## single oxygen vacancy with an added NH unit near the amorphous HfO₂/amorphous InGa₃Zn₂O₈ heterointerface, depth in a-HfO₂ = 0.2 Å, relative to interface 1
DFT-HSE06 results
remark: one site in one model; the passivant doesn't stay bonded at the defect
net magnetic moment (spin only) in charge state +2: 0.00 Bohr magnetons